Calculated properties

Calculations on double perovskite Sr2EuSbO6 with r2SCAN and HSE06 yield a centre of the most intense infrared absorption band of 351 cm⁻¹, an IR intensity of the most intense mode of 1021 km/mol, a sum of IR intensities of 7961 km/mol and a highest polar LO phonon frequency of 706 cm⁻¹.

Calculations on Ca5 S6 Sn1 (space group No. 12) with r2SCAN yield a centre of the most intense infrared absorption band of 218 cm⁻¹, an IR intensity of the most intense mode of 980 km/mol, a sum of IR intensities of 6171 km/mol and a highest polar LO phonon frequency of 333 cm⁻¹.

With r2SCAN, we obtain for Be1 F4 K1 Li1 (space group No. 173) a centre of the most intense infrared absorption band of 818 cm⁻¹, an IR intensity of the most intense mode of 861 km/mol, a sum of IR intensities of 2083 km/mol and a highest polar LO phonon frequency of 905 cm⁻¹.

Calculations on Mn2 O8 Sn1 Sr2 (space group No. 12) with r2SCAN+U and HSE06 yield a centre of the most intense infrared absorption band of 334 cm⁻¹, an IR intensity of the most intense mode of 2615 km/mol, a sum of IR intensities of 9925 km/mol and a highest polar LO phonon frequency of 695 cm⁻¹.

Calculations on C1 F2 Sc1 Y1 (space group No. 156) with r2SCAN yield a centre of the most intense infrared absorption band of 394 cm⁻¹, an IR intensity of the most intense mode of 2728 km/mol, a sum of IR intensities of 5979 km/mol and a highest polar LO phonon frequency of 628 cm⁻¹.

With r2SCAN, we obtain for Sr2GaSbO6 (space group I4/m) a centre of the most intense infrared absorption band of 656 cm⁻¹, an IR intensity of the most intense mode of 1779 km/mol, a sum of IR intensities of 7584 km/mol and a highest polar LO phonon frequency of 754 cm⁻¹.

With r2SCAN, we obtain for Ag4 Al1 F7 (space group No. 12) a centre of the most intense infrared absorption band of 311 cm⁻¹, an IR intensity of the most intense mode of 702 km/mol, a sum of IR intensities of 2811 km/mol and a highest polar LO phonon frequency of 684 cm⁻¹.

Calculations on Al1 Hf1 Ir1 Mg1 (space group No. 216) with r2SCAN yield a centre of the most intense infrared absorption band of 140 cm⁻¹, an IR intensity of the most intense mode of 1102 km/mol, a sum of IR intensities of 1621 km/mol and a highest polar LO phonon frequency of 343 cm⁻¹.

With r2SCAN and HSE06, we obtain for scottyite (BaCu2Si2O7) a centre of the most intense infrared absorption band of 951 cm⁻¹, an IR intensity of the most intense mode of 1056 km/mol, a sum of IR intensities of 7418 km/mol and a highest polar LO phonon frequency of 1035 cm⁻¹.

With r2SCAN, we obtain for Cu4ZrS4 (space group I-42m) a centre of the most intense infrared absorption band of 424 cm⁻¹, an IR intensity of the most intense mode of 601 km/mol, a sum of IR intensities of 1126 km/mol and a highest polar LO phonon frequency of 437 cm⁻¹.

With r2SCAN, we obtain for rhombohedral Al4C3 (space group R-3m) a centre of the most intense infrared absorption band of 428 cm⁻¹, an IR intensity of the most intense mode of 3364 km/mol, a sum of IR intensities of 10795 km/mol and a highest polar LO phonon frequency of 874 cm⁻¹.

Calculations on MgZn2MoN4 (space group I-42m) with r2SCAN yield a centre of the most intense infrared absorption band of 694 cm⁻¹, an IR intensity of the most intense mode of 3830 km/mol, a sum of IR intensities of 9183 km/mol and a highest polar LO phonon frequency of 826 cm⁻¹.

With r2SCAN, we obtain for Zn3GaRhO6 (space group R3m) a centre of the most intense infrared absorption band of 366 cm⁻¹, an IR intensity of the most intense mode of 1063 km/mol, a sum of IR intensities of 5767 km/mol and a highest polar LO phonon frequency of 673 cm⁻¹.

With r2SCAN+U and HSE06, we obtain for Fe1 O24 P6 Ta3 (space group No. 146) a centre of the most intense infrared absorption band of 935 cm⁻¹, an IR intensity of the most intense mode of 12190 km/mol, a sum of IR intensities of 48705 km/mol and a highest polar LO phonon frequency of 1304 cm⁻¹.

Calculations on pyrochlore Y2V2O7 with PBEsol+U yield a centre of the most intense infrared absorption band of 160 cm⁻¹, an IR intensity of the most intense mode of 7763 km/mol, a sum of IR intensities of 19223 km/mol and a highest polar LO phonon frequency of 684 cm⁻¹.

Calculations on O5 V2 (space group No. 2) with r2SCAN yield a centre of the most intense infrared absorption band of 259 cm⁻¹, an IR intensity of the most intense mode of 1843 km/mol, a sum of IR intensities of 10929 km/mol and a highest polar LO phonon frequency of 1038 cm⁻¹.